Ga2O3 (amorphous), Ga atom (bonded to 4 O; 2.57 Å from the defect) at interstitial H (charge -1; as a hydroxyl; nearest metals Ga at 2.5 Å, Ga at 2.6 Å, Ga at 2.6 Å, Ga at 2.7 Å and Ga at 3.0 Å) by HSE06 on r2SCAN geometries (remark: such values missed their lab check; a learned potential made the glass; metals trap two of the electrons, and in HSE06 such forms are almost never as stable as charge +1) -> ⁷¹Ga quadrupole coupling constant (C_Q) 17.6 MHz